- monoclinic Br7PS in C2/m, monoclinic: r2SCAN+D4 net magnetic moment 0.00 μB/atom
- orthorhombic BaSe in Cmcm, orthorhombic: r2SCAN+rVV10 formation energy -2.28 eV/atom; vs expt.: BaSe (Fm-3m): formation enthalpy = -89 kcal/mol (298.15 K)